First-principles data

Q: What does harmonic transition-state theory on rev-vdW-DF2 give for the reaction Ru(Me-amd)2* + O* → Ru(Me-amd)* + CH3NC(CH3)(O)NCH3* on Ru(10-15) (Me-amd: N,N'-dimethylacetamidinate) (remark: this method missed its lab check on barriers; the saddle is only one stage's, and another may be higher; the barrier may be too low, as DFT didn't follow the whole path; the barrier may be far too high, as the path may not begin at the reactant's lowest pose; DFT didn't follow the whole path)?
A: The 200 °C forward rate constant per site at unit coverages, log10(k/s⁻¹) is -9.8, the 300 °C forward rate constant per site at unit coverages, log10(k/s⁻¹) is -5.9, the 400 °C forward rate constant per site at unit coverages, log10(k/s⁻¹) is -3.2 and the log10 of the backward rate constant in site⁻¹ s⁻¹ at 300 °C and unit coverages is 3.9.

Task: estimate the HSE06 on r2SCAN geometries result for a Ga atom (neighbours O at 1.82, 1.84, 1.87 and 1.89 Å; nearest metal Zn at 2.96 Å; 6.97 Å from the defect) at an O vacancy (charge +1; the missing O was bonded to 2 Ga and 1 Zn; nearest metals Zn at 2.0 Å, Ga at 2.3 Å, Ga at 2.4 Å, Ga at 3.0 Å and In at 3.4 Å) in amorphous In-Ga-Zn oxide (In:Ga:Zn = 1:3:2) (remark: not checked against measurements; a learned potential made the glass; this method's Ga and In couplings were 30 to 70% too small in two measured radicals; the isotropic part lacks core polarization; this form is never the stable one in HSE06).
Answer: ⁶⁹Ga isotropic hyperfine coupling constant 36.1 MHz, ⁶⁹Ga principal hyperfine coupling (smallest in magnitude) 33.9 MHz, intermediate-magnitude principal value of the ⁶⁹Ga hyperfine tensor 34.4 MHz and ⁶⁹Ga hyperfine coupling A<sub>zz</sub> (largest-magnitude principal value) 39.9 MHz